G0W0@r2SCAN (with r2SCAN's spin-orbit coupling added) run on ScIn₃S₆ (space group R3, no. 146) finished: calculated energy of the minimum direct gap above E_g in G₀W₀ with SO coupling = 0.13 eV
G0W0@r2SCAN (with r2SCAN's spin-orbit coupling added) run on hexagonal perovskite Ba₅Nb₄O₁₅ finished: calculated energy of the minimum direct gap above E_g in G₀W₀ with SO coupling = 0.00 eV
G0W0@r2SCAN (with r2SCAN's spin-orbit coupling added) run on KZn₄Sb₃O₁₂ (space group R3, no. 146) finished: calculated energy of the minimum direct gap above E_g in G₀W₀ with SO coupling = 0.21 eV
G0W0@r2SCAN (with r2SCAN's spin-orbit coupling added) run on PtGeSe (space group Pca2₁, no. 29) finished: calculated energy of the minimum direct gap above E_g in G₀W₀ with SO coupling = 0.44 eV
G0W0@r2SCAN (with r2SCAN's spin-orbit coupling added) run on Cs2AgNbS4 (space group Fddd) finished: calculated energy of the minimum direct gap above E_g in G₀W₀ with SO coupling = 0.12 eV
G0W0@r2SCAN (with r2SCAN's spin-orbit coupling added) run on ordered CdSe₀.₅S₀.₅ (space group P3m1, no. 156) finished: calculated energy of the minimum direct gap above E_g in G₀W₀ with SO coupling = 0.00 eV
G0W0@r2SCAN (with r2SCAN's spin-orbit coupling added) run on kesterite Ag2ZnGeS4 (space group I-4) finished: calculated energy of the minimum direct gap above E_g in G₀W₀ with SO coupling = 0.00 eV